Within r²SCAN on HSE06 geometries, a Si vacancy complexed with a C vacancy in 3C-carborundum [F4̄3m] (3C polytype, charge -1, spin 1/2, about Cs symmetry, nucleus: C with 3 Si at 1.83 Å, with the most spin) (remark: in a test radical the isotropic part was over 25% off the all-electron value) is found to have a ¹³C isotropic hyperfine parameter a_iso of 174 MHz and an axial component b of the carbon-13 hyperfine tensor (A∥ = a + 2b) of 57.2 MHz.